DFT results

Au2Rb5CsBr4 (C2/m) by DFT-HSE06 (remark: doubtful: it includes the strain energy of another functional's geometry) -> energy of mixing from Rb3AuBr2 and Cs3AuBr2 in the Immm structure 2.239 meV/atom